At the r2SCAN ΔSCF on r2SCAN+rVV10 geometries level, a W atom (in F5W; bonded to 5 F, and to N and O of the surface) of reacted WF6 (split into F5H2NW (with NH2 from the slab, on Hf and O) and F (on Hf)) on aminated monoclinic HfO2(001), with 3.8 bridging NH2 and 3.8 bridging OH per nm² (coverage 0.95 per nm²) (remark: not checked against measurements; the surface is metastable, as it has a lower form; other products may be lower; less sure for a transition metal in a compound) shows a W 4f7/2 XPS shift due to initial-state effects, relative to W with 6 bonded F neighbors in WF6 vapor of -2.44 eV.